At the DD-RSH-CAM level, Sr replacing Al in ordered In0.5Al0.5P (P-4m2, tetragonal) (remark: this charge state isn't settled) shows a d_min(Sr–P), q = +1 of 2.85 angstrom and a magnitude of the Sr displacement from its lattice site for defect charge +1 of 0.68 angstrom.